DFT results

According to HSE06 on r2SCAN geometries, an O atom (neighbours In at 2.11 Å (which has 4 O), In at 2.14 Å (4 O), In at 2.20 Å (5 O), In at 2.32 Å (6 O); 3.58 Å from the defect) at an O vacancy with one H 4.1 Å away (charge 0; as H on metal; the missing O was bonded to 2 In and 1 Zn; the metals nearest to the vacant site are In at 1.8 Å, In at 1.9 Å, Zn at 2.2 Å, Zn at 2.5 Å and In at 3.5 Å) in a-InGaZnO$_{4}$ (low density, 5.24 g/cc) (remark: not checked against measurements; a learned potential made the glass; this form is never the stable one in HSE06) has a ¹⁷O isotropic hfcc of -40.3 MHz, a principal ¹⁷O hyperfine coupling constant of smallest magnitude of -31.8 MHz, a ¹⁷O hyperfine coupling A$_{yy}$ (intermediate-magnitude principal value) of -31.9 MHz and a ¹⁷O hyperfine principal value (largest in magnitude) of -57.3 MHz.

At the DFT (r2SCAN) level, an O atom (neighbours Ga at 1.82 Å (which has 4 O), In at 2.09 Å (6 O), In at 2.16 Å (4 O); 3.12 Å from the defect) at an O vacancy (charge +1; the missing O was bonded to 2 In and 1 Ga; nearest metals In at 2.0 Å, Ga at 2.0 Å, In at 2.0 Å, In at 3.5 Å and In at 3.9 Å) in amorphous In-Ga oxide (In:Ga = 2:1) (remark: not checked against measurements; a learned potential made the glass; the structure isn't a minimum in HSE06; it may ionize in a larger cell; this form is never the stable one in HSE06) shows a ¹⁷O isotropic hfcc of -68.9 MHz, a principal ¹⁷O hyperfine coupling constant of smallest magnitude of -60.8 MHz, a ¹⁷O hyperfine coupling A$_{yy}$ (intermediate-magnitude principal value) of -61.0 MHz and a ¹⁷O hyperfine principal value (largest in magnitude) of -84.8 MHz.